First-principles data

[r²SCAN+rVV10] BaZrO3 in the perovskite structure with 1 H_i and 1 Zr-site In per 8 f.u., lowest arrangement found, stress-free, space group Pm, pseudocubic axes a ≤ b ≤ c (remark: not checked against measurements): unit-cell edge length a = 4.181 angstrom, lattice constant b = 4.214 angstrom, unit-cell edge length c = 4.215 angstrom, volume per f.u. = 74.25 Å^3, average M–X–M angle between connected octahedra = 172.7 deg, maximum angular distortion of the unit cell from 90° = 0.2 deg
[DFT-PBEsol] CaO:Be (rock salt, 2 Be_Ca in 16 f.u.), one quasi-random cell, stress-free, space group P-1, pseudocubic axes a ≤ b ≤ c (remark: not checked against measurements): unit-cell edge length a = 4.731 angstrom, lattice constant b = 4.738 angstrom, unit-cell edge length c = 4.751 angstrom, volume per f.u. = 26.60 Å^3, maximum angular distortion of the unit cell from 90° = 1.9 deg
[DFT (LDA)] (B, Y)-codoped AlN in the rocksalt structure (8.33% and 8.33% of cation sites, respectively), stress-free, one quasi-random Al40B4Y4N48 cell (remark: not checked against measurements): unit-cell edge length a = 4.120 angstrom
[DFT-PBEsol] perovskite BaZrO3 doped with La and K on the Ba site (1 and 1 per 8 formula units, respectively), lowest arrangement found, stress-free, space group P-4m2, pseudocubic axes a ≤ b ≤ c (remark: not checked against measurements): unit-cell edge length a = 4.143 angstrom, lattice constant b = 4.143 angstrom, unit-cell edge length c = 4.184 angstrom, volume per f.u. = 71.82 Å^3, average M–X–M angle between connected octahedra = 167.0 deg